crystal; case; functional; remark; segregation energy from substitutional solution in bulk tungsten (negative when the solute is bound) [eV]
Cl at the Σ17 (530)[001] symmetric tilt boundary in bcc W; most energetically favourable interstice, solute density of one atom per 0.88 nm²; r2SCAN; this method missed its lab check; -2.57
magnesium at the coincidence-lattice interface between the (001) faces of W and TiN; substitutional at the W site under greatest compression, 0.80 nm² per solute, 8:9 supercell matching, rotation 45°, in-plane strain in TiN of -0.2% and -0.2%; r2SCAN; "not checked against measurements; an idealized interface, with no sites tried inside the TiN"; -1.32